r²SCAN predicts that Li4Mn3Ga2Te9 (space group C2) has a maximum magnetic moment on an individual atom of 4.27 Bohr magnetons, a μ0M of 0.28 T, an unsigned degree of spin polarisation at EF of 100 % and a min(E_non-FM) − EFM of 39 meV per magnetic atom.